{"compound": "MnFeCoNi", "space_group": "P3m1, No. 156", "system": "(11-20) slab, film 4.9 angstroms in thickness", "method": "r²SCAN", "remark": "doubtful", "work function [eV]": 4.01}
{"compound": "Mg9LaY2", "space_group": "R-3m, No. 166", "system": "Sr_La defect, sublattice concentration 1/4", "method": "mBEEF", "remark": "doubtful: it includes the strain energy of another functional's geometry", "substitution energy [eV]": 0.11}
{"compound": "Pd7In", "system": "(100) slab, roughly 8 Å in thickness, outermost In sites occupied by Al", "method": "HSE", "work function [eV]": 5.03}
{"compound": "Ti4Nb2CN5", "space_group": "C2/m, No. 12", "system": "(100) slab, film 9.1 angstroms in thickness", "method": "HSEsol", "density of states within about 0.2 eV of the Fermi level [states/eV per atom]": 0.336}